Si(100)-(2×1) with H-Si-Si-H surface dimers (one H per dimer atom), reaction Si-H* + MoOF4 → Si-F* + MoHOF3, in-plane cell area 1.18 nm², pressure of the gas 10 Pa / transition-state theory on optB88-vdW//r²SCAN+rVV10 (remark: r2SCAN+rVV10 missed its lab check on sticking probabilities; an electron probably moves on adsorption) / lg(r$_{net}$ / s⁻¹) per site, competing pathways excluded, T = 150 °C: -3.7 / lg(r$_{net}$ / s⁻¹) per site, competing pathways excluded, T = 250 °C: -2.9 / lg(r$_{net}$ / s⁻¹) per site, competing pathways excluded, T = 350 °C: -2.4 / lg(r$_{net}$ / s⁻¹) per site, competing pathways excluded, T = 450 °C: -1.9
cubic BAs (space group F$\bar{4}$3m, cubic), Na interstitial, lowest-energy state along the hop path / HSE06 (remark: not checked against measurements) / isotropic elastic dipole in charge state +1 with the Fermi level at the VBM (positive for lattice expansion): 15.2 eV
hydroxylated monoclinic ZrO$_{2}$($\bar{1}$11) with 4.5×10¹⁴ cm⁻² bridging OH groups, reaction O-H* + Hf(NMe2)4 → O-Hf(NMe2)3* + HNMe2 (first ligand exchange), 1.33 nm² simulation cell / r²SCAN+rVV10 (remark: not checked against measurements) / E$_{ads}$ before reaction (negative = bound): -2.99 eV / E$_{rxn}$ (separated products vs. separated reactants): -2.75 eV / reaction energy at the most stable site found, from separated reactants to separated products: -3.19 eV / E(adsorbed products) − E(separated reactants), before desorption: -3.36 eV / energy of desorption of the gaseous product: 0.61 eV
dehydrated amorphous SiO$_{2}$ with 1.4 free OH groups per nm² and strained, exposed Si atoms, reaction O-H* + Ru(tmm)(CO)3 → O-Ru(CO)3(tmm·H)* (Ru(tmm)(CO)3 = tricarbonyl(trimethylenemethane)ruthenium) at a full inhibitor layer of aniline (bound by aniline → C6H6N* + H*; 1.4 per nm²), less one molecule per cell,, 1.45 nm² periodic slab model / r²SCAN+rVV10 (remark: one patch of a glass that a learned potential made; the slab has a lower form) / H–C distance of the forming or breaking bond in the activated complex: 1.90 Å / Ru–O distance of the forming or breaking bond in the activated complex: 2.71 Å / O–H distance of the forming or breaking bond in the activated complex: 0.99 Å / Ru–C distance of the forming or breaking bond in the activated complex: 3.11 Å
4H-SiC (space group P63mc), Co on C's site, 4H polytype, quasi-cubic (k) C site, charge -1, Co relaxed off the site, like an interstitial beside a vacancy, no free-carrier scattering, averaged over directions / HSE06 (partly with r²SCAN force constants) + T-matrix and Boltzmann transport (remark: the same calculation in r2SCAN missed its lab check on dopants that give free carriers; the defect's scattering is probably a little low; rough, as it's largely extrapolated to long waves; from a small supercell, whose images affect the defect strongly) / lattice thermal conductivity κ$_{L}$ (300 K, 1e21 defects/cm³): 56.6 W/m·K
Ru(0001) (clean surface), reaction RuO4 → RuO3* + O* at a full inhibitor layer of 1,3-dimethylimidazol-2-ylidene (bound by IMe → C5H7N2* + ½ H2; 3.8 per nm²), less one molecule per cell,, 1.57 nm² periodic slab model / optB88-vdW//r²SCAN+rVV10 (remark: not checked against measurements; a structure isn't fully relaxed; its electronic state is in doubt; other bonds change too) / energy change of reaction from isolated reactants to adsorbed products: -5.07 eV
reaction Ti(CH3)Cl3(g) + 4 Si2Cl6(g) + 2 H2(g) → TiSi2(s) + 6 SiCl4(g) + CH4(g) + 3 HCl(g) / CCSD(T) with measured sublimation enthalpies and rev-vdW-DF2's formation energy of the solid / ΔH$_{r}$ at 298 K: -0.09 eV
N_O in amorphous In-Ga-Zn-O (In:Ga:Zn = 3:1:1) / r2SCAN (remark: a learned potential made the glass; not checked against measurements, and a related check on crystals missed; a single hole may be bound too weakly) / standard deviation of the (+1/0) charge transition level over sites: 0.30 eV / standard deviation of the (0/-1) charge transition level over sites: 0.36 eV / intersite standard deviation of the height of the (+1/0) level above the top of the valence band: 0.27 eV / intersite standard deviation of the height of the (0/-1) level above the top of the valence band: 0.34 eV
body-centered cubic Mo, substitutional Fe impurity / PBEsol (remark: this method missed its lab check) / relaxation volume ΔV$_{rel}$: -3.5 Å^3 / strain derivative of the formation energy under tensile biaxial strain in the (110) plane: 67 meV/% / dE_f/dε (uniaxial stress ∥ [100], tensile ε > 0): 30 meV/%
Hf(NMe2)4 adsorbed on hydroxylated monoclinic HfO2(-111), with 2.3 terminal OH, 2.3 bridging OH and 2.3 H2O per nm², coverage 0.76 per nm², reacted: split into HfC6H19N3 (with H from the surface, on Hf and O) and C2H7N (with H from the surface, unbound), 1 Hf-N bond opened / ωB97M-V//r²SCAN+rVV10 (remark: not checked against measurements; other products may be lower) / E$_{ads}$ for reactive adsorption from the gas phase (negative if exothermic): -4.22 eV
rutile-structured TiO$_{2}$ with Ti-site co-substitution of 1 Al and 1 V per 8-f.u. supercell, lowest-energy configuration found, relaxed to zero stress, space group P1, parent rutile axes with a ≤ b / r²SCAN+rVV10 (remark: not checked against measurements) / cell parameter a: 4.568 Å / cell length b: 4.572 Å / length of lattice vector c: 2.926 Å / V per formula unit: 30.55 Å^3 / maximum deviation from 90° of the angles between lattice vectors: 1.0 °
wurtzite AlN alloyed with B at 8.33% of the cation sites, (0001)-oriented film at +2% biaxial strain, single Al$_{44}$B$_{4}$N$_{48}$ special quasirandom structure / LDA (remark: the same calculation in r2SCAN+rVV10 missed its lab check) / ordinary component of the high-frequency dielectric tensor, E ⊥ c: 4.59 / ε$_{∞}$ parallel to c: 4.76
otherwise clean Si$_{0.5}$Ge$_{0.5}$(001)-2×1 with its in-plane lattice constant fixed to that of Si (strain −2.0%), reaction SiCl2* → SiCl* + Cl* (decomposition of an adsorbed fragment; the group's Cl moves to a surface Si atom that is two bonds from its site) bridging the two atoms of one dimer (Si and Si), 2.36 nm² simulation cell / HSE06-D3(BJ)//r²SCAN+rVV10 (remark: r2SCAN+rVV10 missed its lab check on barriers; one random arrangement of the alloy) / ΔE‡: 0.61 eV / activation energy of the reverse reaction: 0.56 eV
reaction of H$_{3}$PO$_{4}$(aq) with the low-k SiOCH model cluster Si(CH$_{3}$)(OH)$_{2}$-OH that cleaves the Si–O bond, 1 M etchant, 3 more waters treated explicitly, associative channel / PBE0-D3(BJ)/SMD//B3LYP-D4 (remark: this method missed its lab check) / Gibbs free energy of the reactant complex relative to the separated reactants at 25 °C: 7.5 kJ mol⁻¹ / Gibbs energy of activation for TS1 measured from the separated reactants (Si-O formation and H transfer, 25 °C): 70.6 kJ mol⁻¹ / free energy of intermediate 1 (adduct) at 25 °C with respect to the separated reactants: 52.0 kJ mol⁻¹ / relative Gibbs energy of the adduct INT2 (25 °C, separated reactants as zero): 59.6 kJ mol⁻¹ / free energy of the product complex with respect to the isolated reactants at 25 °C: -0.2 kJ mol⁻¹
(01$\bar{1}$2) GaF$_{3}$ at the fivefold site, reaction GaCl* + F* + HCl(g) → GaCl2* + HF(g) at a top Ga atom (originally bonded to 5 F), in-plane supercell area: 2.01 nm2 / RPBE//r²SCAN+rVV10 (remark: not checked against measurements; a state may be metastable) / reaction energy ΔE for taking up the ligand: 0.47 eV
diamond-cubic Ge, substitutional Ta impurity, defect conc. 1E20/cm3, q = -1, 2 unpaired e⁻, excl. free-carrier scattering / HSE06 (partly with r²SCAN force constants) + T-matrix and Boltzmann transport (remark: the same calculation in r2SCAN missed its lab check on dopants that give free carriers; leaves out scattering by the defect's spin or reorientation; from a small supercell, whose images affect the defect strongly) / average rate of phonon scattering by defects at 0.5 THz from bond-stiffness changes alone: 0.072 ns⁻¹ / average rate of phonon scattering by defects at 1 THz from bond-stiffness changes alone: 1.4 ns⁻¹ / average rate of phonon scattering by defects at 1.5 THz from bond-stiffness changes alone: 12 ns⁻¹ / average rate of phonon scattering by defects at 2 THz from bond-stiffness changes alone: 130 ns⁻¹ / average rate of phonon scattering by defects at 3 THz from bond-stiffness changes alone: 65 ns⁻¹ / average rate of phonon scattering by defects at 4 THz from bond-stiffness changes alone: 15 ns⁻¹
otherwise hydrogen-covered GaN(0001) surface, reaction InCH3(g) + NH2* → NH(InH(CH3))* (insertion in a surface bond) at a surface Ga atom, fractional H surface coverage 0.75, Ga-H at a neighbouring site, slab supercell with 1.05 nm² surface area per side / r²SCAN+rVV10 (remark: the surface rearranged as it relaxed) / change in activation energy on including ZPE, with the adsorbed state as the initial state: -0.19 eV / ΔZPE of the transition state relative to the separated reactants: -0.11 eV / change in the pre-reaction adsorption energy on including ZPE: 0.08 eV / zero-point vibrational energy (ZPVE) correction to the reaction energy of the product relative to the separated reactants: -0.05 eV
dissociative electron attachment to gas-phase Ir(OAc) giving OAc⁻ and Ir / PBE0-D3(BJ)//ωB97X-D3(BJ) (remark: not checked against measurements; a ground state's spin is unsure) / thermochemical reaction threshold ΔE(0 K): -0.10 eV
the reaction SiFI2* → SiI2* + F* on Co/Si-terminated CoSi(100) / optB88-vdW//rev-vdW-DF2 (remark: not checked against measurements) / reaction energy with each species adsorbed separately: 0.24 eV
aqueous reaction Si(NH$_{2}$)$_{3}$-NHSiH$_{3}$ + F⁻ + NH$_{4}$⁺ (Si–N cleavage, silicon nitride cluster model), 3 extra explicit H2O, [preassociated etchant] = 1 M, associative mechanism / PBE0-D3(BJ)/SMD//B3LYP-D4 (remark: this method missed its lab check; in ωB97M-V/SMD it lies below a neighboring minimum, so is no barrier from that side) / Gibbs energy ΔG of the Si–N bond-breaking transition state TS3 at 25 °C referenced to infinitely separated reactants: 24.4 kJ mol⁻¹
zinc-blende GaP (space group F-43m), F on P's site, neutral, F relaxed off the site, like an interstitial beside a vacancy, 1e20 defects/cm³ / HSE06 (partly with r²SCAN force constants) + T-matrix and Boltzmann transport (remark: the same calculation in r2SCAN missed its lab check) / mean defect scattering rate of 0.5 THz phonons: 0.038 ns⁻¹ / mean defect scattering rate of 1 THz phonons: 0.74 ns⁻¹ / mean defect scattering rate of 1.5 THz phonons: 5.9 ns⁻¹ / mean defect scattering rate of 2 THz phonons: 61 ns⁻¹ / mean defect scattering rate of 3 THz phonons: 69 ns⁻¹
cyclopentadienyl formation via cyclo[CH(SiCl)CHCHCHCH]* → C5H5* + SiCl* on MnP-type RhSi(011) with Si termination (lattice constants b < a < c) / r²SCAN+rVV10//rev-vdW-DF2 (remark: not checked against measurements) / reaction energy with each species adsorbed separately: 0.59 eV
cubic Ag (space group Fm$\bar{3}$m, cubic), atomic chlorine adsorbed on the (111) surface, unreconstructed vicinal (557), A-type steps, 14.1 Å terraces, one Cl per 8.6 Å of step, Cl in an hcp site at the step, bound to 2 edge and 1 terrace Ag atoms / RPBE on rescaled PBEsol geometries (remark: not checked against measurements) / energy relative to the most stable terrace site: -0.15 eV
a parallel bilayer of HfSe2 in AbC BcA stacking, sites lettered from the bottom, anions in capitals / rev-vdW-DF2 with spin-orbit coupling (remark: not checked against measurements) / computed band gap E$_{g}$: 0.18 eV